orthorhombic WTa [#65] by AM05 → theoretical electronic band gap 0.0 eV
Ga3Al2Sb5 [R3m] by PBEsol → theoretical electronic band gap 0.3 eV [lab value: Al0.4Ga0.6Sb (alloy, F-43m): band gap 1.16 eV (300 K, cast ingot, p-type 8.6e17 to 2.8e18 cm-3, optical)]
orthorhombic VMoC2 [#51], +1.5% (010) biaxial strain by r2SCAN → theoretical electronic band gap 0.0 eV
MgZnGe2O6 [Cm] by PBEsol → theoretical electronic band gap 1.8 eV
trigonal CuAlTe2 (copper aluminium ditelluride) [#156], -1% (0001) biaxial strain by PBEsol → theoretical electronic band gap 0.0 eV [lab value: unstrained CuAlTe2 (I-42d): band gap 2.06 eV (approximate)]
wurtzite AlN [P63mc], +1% uniaxial strain along [0001] by GW (G0W0 from LDA) → theoretical electronic band gap 5.8 eV [lab value: unstrained AlN (hexagonal, P63mc): band gap 6.28 eV (0 K)]
monoclinic ordered Sn2.5Si1.5C [#8] by r2SCAN → theoretical electronic band gap 0.0 eV
monoclinic MgSiO3 (magnesium metasilicate) [#12], uniaxial strain ∥ [010]: +1.5% by HSE06@PBE → theoretical electronic band gap 6.2 eV [lab value: unstrained MgSiO3 (enstatite, Pbca): band gap 8.8 eV (300 K, normal-incidence specular reflectance)]
hexagonal YBe2N2Cl [#187], using the Be2ScN2Cl cell parameters by GW (G0W0 from LDA) → theoretical electronic band gap 2.4 eV
HfReS2Se2 [P3m1] by PBE → theoretical electronic band gap 0.0 eV
tetragonal ordered InP0.5As0.5 [#115], -1% (100) biaxial strain by PBE+SOC → theoretical electronic band gap 0.2 eV
BiSbS3, two-dimensional structure by HSE06@PBE → theoretical electronic band gap 1.4 eV
ordered Hf0.75Zr0.25Se2, two-dimensional structure by HSE03 → theoretical electronic band gap 1.1 eV
tetragonal ZrAl2PbO6 [#123] by PBE → theoretical electronic band gap 1.9 eV
HfZr2GeO8 [I-4], -0.5% biaxial strain in the (001) plane by HSE06@PBE → theoretical electronic band gap 6.3 eV
trigonal ordered Na0.5Li0.5S [#156], P3m1-type order, 50% pairs of dissimilar atoms by HSE03 → theoretical electronic band gap 2.0 eV